DFT results

O at the Σ3(112)[1-10] symmetric tilt GB in fcc Al, at interstitial sites, 1.28 atoms nm⁻² of solute | r2SCAN | minimum O-Al distance 1.85 Å | dilation normal to the GB plane relative to the clean GB 0.00 Å